Calculated properties

DFT-r2SCAN run on VRu3 (C2/m) finished: atomic volume = 13.5 Å3/atom
RPBE run on Nb6AsSe2 (Pnnm) finished: E_ads(O) from RPBE = -2.07 eV
DFT-r2SCAN run on Li2SnH6 (P42/mnm) finished: magnetization M = 0.00 Bohr magnetons per atom
DFT-r2SCAN run on RbHf4Ta2N9 (P-1), He_i center finished: binding energy of a single interstitial He atom = -0.02 eV, V(host + one He atom) − V(host) = 1.0 Å³, change in total magnetic moment of the cell on adding one He atom = 0.00 μB
DFT-r2SCAN run on IrAsS (Pca2_1) finished: mass per unit volume = 10.13 g/cm3, energy above the convex hull of competing phases = -166 meV atom⁻¹, cohesive energy (E_coh) = 5.00 eV/atom [lab value: IrAsS (pyrite type, Pa-3): density = 10.23 g/cm³ (298 K, X-ray density)]
DFT-HSE06 run on LiW3O9F (Cc) finished: theoretical energy band gap = 3.72 eV
r2SCAN+rVV10 run on CsTlF3 (Fm-3m), (331) slab finished: specific surface energy = 0.32 J/m^2
DFT-r2SCAN run on Li2B3C2N (Cmcm) finished: atomic volume = 8.3 Å3/atom
DFT-r2SCAN run on Zr5TaC6 (C2/c) finished: B_0 = 248 GPa
DFT-r2SCAN run on LuHf2TiRu2Ir2 (R-3m) (remark: the magnetic order is undecided) finished: magnetization M = 0.05 Bohr magnetons per atom
DFT-r2SCAN run on ScH2Br (P2_1/c) finished: theoretical energy band gap = 2.32 eV
DFT-r2SCAN run on ZrW3O8 (P6_3mc) finished: mass per unit volume = 8.70 g/cm3, energy above the convex hull of competing phases = 116 meV atom⁻¹, cohesive energy (E_coh) = 6.76 eV/atom
r2SCAN+rVV10 run on DyMoO4Br (P-1) finished: mass per unit volume = 5.56 g/cm3, energy above the convex hull of competing phases = -17 meV atom⁻¹
r2SCAN+rVV10 run on BiReO5 (P-1) finished: mass per unit volume = 7.20 g/cm3, cohesive energy (E_coh) = 5.16 eV/atom
DFT-r2SCAN run on FeCo2C (P-3m1) finished: maximum on-site magnetic moment = 2.84 μB, saturation magnetization = 0.00 T, absolute DOS spin polarization at E_F = 0.00 %, FM stabilisation energy against the most favourable competing order = -23 meV per magnetic atom
r2SCAN, against HSE06's band edges run on CdBe4Te5 (Pmn2_1), H_i center finished: defect donor level below the conduction band edge = 0.93 eV, acceptor energy level E_A measured from the top of the valence band = 0.12 eV, ionisation energy of the defect's deepest level with respect to the closer band edge = 0.12 eV, formation energy of H_i⁺ at the VBM relative to H2 gas = 1.55 eV
DFT-r2SCAN run on BiAlO4 (P2/c) finished: enthalpy of formation = -1.88 eV/atom
DFT-HSE06 run on B9C2N9 (Cm) finished: theoretical minimum direct energy gap = 2.67 eV
DFT-r2SCAN run on MgZn3Te4 (I-42m) finished: r2SCAN-calculated ε_inf = 7.00
DFT-r2SCAN run on LuPa3N4 (P4/nmm), (110) slab finished: vacuum work function = 2.32 eV
DFT-r2SCAN run on Sn2Mo3O8 (R3m) finished: magnetization M = 0.00 Bohr magnetons per atom
r2SCAN+U+rVV10 run on nickelous nitrate (Ni(NO3)2) (P-1) (remark: the magnetic order is undecided) finished: magnetization M = 0.11 Bohr magnetons per atom
r2SCAN+rVV10 run on Bi16CrMoSb14Te48 (Cm) finished: magnetization M = 0.00 Bohr magnetons per atom
r2SCAN+rVV10 run on Cs3Al11O18 (P-3m1) finished: modulus of elasticity in shear = 53 GPa, Young's modulus = 137 GPa
r2SCAN+rVV10 run on Na5Bi6Te12 (P2/m), (001) slab finished: vacuum work function = 5.84 eV
DFT-PBEsol run on BaNiC2 (I-4m2) finished: mass per unit volume = 4.52 g/cm3, energy above the convex hull of competing phases = 152 meV atom⁻¹
HSE06, as a correction to r2SCAN+rVV10 run on CsRbLiGaAs2 (Pbcm), (100) slab (remark: about 0.5 eV more on a face of like energy) finished: HSE06 ionisation potential (IP) = 1.48 eV, EA (HSE06, most stable surface) = -0.27 eV
DFT-r2SCAN run on Ba10CuB5N12 (P4/mmm), (110) slab finished: vacuum work function = 2.20 eV
evGW0 from r2SCAN run on Sc4Hf3O12 (R3) finished: lowest direct quasiparticle bandgap at the evGW₀ level = 7.13 eV
DFT-r2SCAN run on La6ReO12 (R-3) finished: area-averaged γ of the equilibrium crystal shape (ECS) = 0.68 J/m^2, Wulff area fraction of the main facet family = 72 %, flatness of the Wulff polyhedron = 1, elongation of the Wulff shape = 1.05, sphericity of the equilibrium crystal shape = 0.86, formation energy of a 5-nanometer particle = -3.245 eV/atom
DFT-r2SCAN run on Co5NiGeSi (Pmmn) finished: maximum on-site magnetic moment = 1.71 μB, saturation magnetization = 1.00 T, absolute DOS spin polarization at E_F = 46 %, FM stabilisation energy against the most favourable competing order = 60 meV per magnetic atom
DFT-PBEsol run on Co3Ge (P-6m2) finished: magnetization M = 0.00 Bohr magnetons per atom